Calculated properties

SnSiO4 in No. 3
functional: DFT (PBEsol)
shortest Si nearest-neighbour distance: 1.622 Å
maximum first-shell Si–neighbour separation r_max: 1.648 Å

SnGeSi4O12 in No. 5
functional: DFT (PBE)
shortest Si nearest-neighbour distance: 1.625 Å
maximum first-shell Si–neighbour separation r_max: 1.646 Å

PdPt3Ni4Si8 in Pm
functional: DFT (PBEsol)
shortest Si nearest-neighbour distance: 2.261 Å
maximum first-shell Si–neighbour separation r_max: 2.837 Å

Ti2IrNiSi2 in No. 11
functional: DFT (PBE)
shortest Si nearest-neighbour distance: 2.305 Å
maximum first-shell Si–neighbour separation r_max: 2.691 Å

Ge5Si3 in No. 8
functional: DFT (PBE)
shortest Si nearest-neighbour distance: 2.398 Å
maximum first-shell Si–neighbour separation r_max: 2.459 Å

Si11C in No. 8
functional: r2SCAN meta-GGA
shortest Si nearest-neighbour distance: 1.977 Å
maximum first-shell Si–neighbour separation r_max: 2.443 Å

GeSi3O8 in No. 10
functional: DFT (PBEsol)
shortest Si nearest-neighbour distance: 1.774 Å
maximum first-shell Si–neighbour separation r_max: 1.813 Å

Ge3Si3N8 in No. 9
functional: r2SCAN meta-GGA
shortest Si nearest-neighbour distance: 1.714 Å
maximum first-shell Si–neighbour separation r_max: 1.764 Å